{"formula": "zinc-blende InP", "sg": "F-43m", "case": "interstitial H, charge 0, spin 1/2, about C3v symmetry, nucleus: In with 4 P at 2.55 to 2.56 Å, 4.23 Å from the atom with the most spin, mean of 3 alike", "xc": "r²SCAN on HSE06 geometries", "remark": "this charge is never the stable one; the isotropic part lacks core polarization; in a test radical the isotropic part was over 25% off the all-electron value", "isotropic hyperfine coupling constant a_iso for ¹¹⁵In [MHz]": 154, "axial hyperfine parameter b for indium-115 (with A∥ = a + 2b) [MHz]": 6.72}
{"formula": "CdTe (cadmium telluride)", "sg": "F4̄3m", "case": "(100) surface plane, 19.7 Å slab, with a stepped cut in a cell of 6.55 × 6.55 Å", "xc": "r2SCAN", "remark": "the clean faces are a reconstruction, which may need heat to form; may depend on the slab's thickness; on a k-mesh that may miss the band edges", "calculated slab band gap including surface states [eV]": 1.65}